Computed values

TaNb2W3 [P4/mmm] / r2SCAN meta-GGA / plasma frequency: 7.51 eV / Fermi velocity vF (rms): 7.38 ×10⁵ m/s / ρ0 × λ: 7.40 ×10⁻¹⁶ Ω m² / minimum unscreened plasma frequency: 6.67 eV / maximum plasma frequency: 7.89 eV / resistivity scaling figure of merit ρλ for the best axis: 6.62 ×10⁻¹⁶ Ω m²
Mg6Pd3Ga [Cmc21, No. 36] / r2SCAN meta-GGA / plasma frequency: 4.68 eV / Fermi velocity vF (rms): 7.16 ×10⁵ m/s / ρ0 × λ: 17.1 ×10⁻¹⁶ Ω m² / minimum unscreened plasma frequency: 4.22 eV / maximum plasma frequency: 5.07 eV / resistivity scaling figure of merit ρλ for the best axis: 14.1 ×10⁻¹⁶ Ω m²
RhCu3Zn6 [P21/m, No. 11] / r2SCAN meta-GGA / plasma frequency: 5.21 eV / Fermi velocity vF (rms): 7.33 ×10⁵ m/s / ρ0 × λ: 14.1 ×10⁻¹⁶ Ω m² / minimum unscreened plasma frequency: 4.40 eV / maximum plasma frequency: 5.83 eV / resistivity scaling figure of merit ρλ for the best axis: 11.6 ×10⁻¹⁶ Ω m²
Ti6FeSb2 [P-62m] / r2SCAN meta-GGA / plasma frequency: 2.69 eV / Fermi velocity vF (rms): 2.42 ×10⁵ m/s / ρ0 × λ: 17.0 ×10⁻¹⁶ Ω m² / minimum unscreened plasma frequency: 1.56 eV / maximum plasma frequency: 4.11 eV / resistivity scaling figure of merit ρλ for the best axis: 7.54 ×10⁻¹⁶ Ω m²
Sc4Mo2Zn3C3 [C2/c, No. 15] / r2SCAN meta-GGA / plasma frequency: 2.06 eV / Fermi velocity vF (rms): 2.30 ×10⁵ m/s / ρ0 × λ: 29.1 ×10⁻¹⁶ Ω m² / minimum unscreened plasma frequency: 2.04 eV / maximum plasma frequency: 2.12 eV / resistivity scaling figure of merit ρλ for the best axis: 26.4 ×10⁻¹⁶ Ω m²
Y2Cu2Ge3 [Cmcm, No. 63] / r2SCAN meta-GGA / plasma frequency: 2.92 eV / Fermi velocity vF (rms): 5.26 ×10⁵ m/s / ρ0 × λ: 32.9 ×10⁻¹⁶ Ω m² / minimum unscreened plasma frequency: 1.92 eV / maximum plasma frequency: 3.41 eV / resistivity scaling figure of merit ρλ for the best axis: 25.6 ×10⁻¹⁶ Ω m²
HoCu4Au [F-43m, No. 216] / r2SCAN meta-GGA / plasma frequency: 3.59 eV / Fermi velocity vF (rms): 3.64 ×10⁵ m/s / ρ0 × λ: 16.6 ×10⁻¹⁶ Ω m²
Ca2Pt4SnGe3 [P-4m2] / r2SCAN meta-GGA / plasma frequency: 4.87 eV / Fermi velocity vF (rms): 6.53 ×10⁵ m/s / ρ0 × λ: 13.8 ×10⁻¹⁶ Ω m² / minimum unscreened plasma frequency: 2.85 eV / maximum plasma frequency: 5.61 eV / resistivity scaling figure of merit ρλ for the best axis: 10.3 ×10⁻¹⁶ Ω m²
Sc4IrAl3 [Pmmm, No. 47] / r2SCAN meta-GGA / plasma frequency: 2.94 eV / Fermi velocity vF (rms): 4.63 ×10⁵ m/s / ρ0 × λ: 27.6 ×10⁻¹⁶ Ω m² / minimum unscreened plasma frequency: 1.92 eV / maximum plasma frequency: 4.05 eV / resistivity scaling figure of merit ρλ for the best axis: 15.7 ×10⁻¹⁶ Ω m²
Sr5Au2 [C2/c] / r2SCAN meta-GGA / plasma frequency: 2.27 eV / Fermi velocity vF (rms): 3.09 ×10⁵ m/s / ρ0 × λ: 31.1 ×10⁻¹⁶ Ω m² / minimum unscreened plasma frequency: 2.05 eV / maximum plasma frequency: 2.41 eV / resistivity scaling figure of merit ρλ for the best axis: 27.9 ×10⁻¹⁶ Ω m²
Sr3La3ScSe8 [R-3m, No. 166] / r2SCAN+rVV10 / plasma frequency: 2.72 eV / Fermi velocity vF (rms): 5.12 ×10⁵ m/s / ρ0 × λ: 34.5 ×10⁻¹⁶ Ω m² / minimum unscreened plasma frequency: 2.63 eV / maximum plasma frequency: 2.76 eV / resistivity scaling figure of merit ρλ for the best axis: 34.0 ×10⁻¹⁶ Ω m²
MnAu3Ga [Cmcm, No. 63] / r2SCAN meta-GGA / plasma frequency: 5.30 eV / Fermi velocity vF (rms): 8.94 ×10⁵ m/s / ρ0 × λ: 16.3 ×10⁻¹⁶ Ω m² / minimum unscreened plasma frequency: 2.79 eV / maximum plasma frequency: 6.21 eV / resistivity scaling figure of merit ρλ for the best axis: 11.7 ×10⁻¹⁶ Ω m²
La3Mg2Al7 [R-3m] / r2SCAN meta-GGA / plasma frequency: 2.98 eV / Fermi velocity vF (rms): 4.55 ×10⁵ m/s / ρ0 × λ: 27.2 ×10⁻¹⁶ Ω m² / minimum unscreened plasma frequency: 2.83 eV / maximum plasma frequency: 3.05 eV / resistivity scaling figure of merit ρλ for the best axis: 26.4 ×10⁻¹⁶ Ω m²
Ba3Ge2N2 [P21/m, No. 11] / r2SCAN+rVV10 / plasma frequency: 1.97 eV / Fermi velocity vF (rms): 4.40 ×10⁵ m/s / ρ0 × λ: 56.1 ×10⁻¹⁶ Ω m² / minimum unscreened plasma frequency: 0.39 eV / maximum plasma frequency: 3.32 eV / resistivity scaling figure of merit ρλ for the best axis: 19.7 ×10⁻¹⁶ Ω m²
Mg5NiPt6 [Immm, No. 71] / r2SCAN meta-GGA / plasma frequency: 3.63 eV / Fermi velocity vF (rms): 4.80 ×10⁵ m/s / ρ0 × λ: 20.2 ×10⁻¹⁶ Ω m² / minimum unscreened plasma frequency: 2.74 eV / maximum plasma frequency: 4.30 eV / resistivity scaling figure of merit ρλ for the best axis: 16.0 ×10⁻¹⁶ Ω m²
Ag4Au3Ga2 [C2/m, No. 12] / r2SCAN meta-GGA / plasma frequency: 6.65 eV / Fermi velocity vF (rms): 10.7 ×10⁵ m/s / ρ0 × λ: 12.5 ×10⁻¹⁶ Ω m² / minimum unscreened plasma frequency: 6.21 eV / maximum plasma frequency: 6.94 eV / resistivity scaling figure of merit ρλ for the best axis: 11.2 ×10⁻¹⁶ Ω m²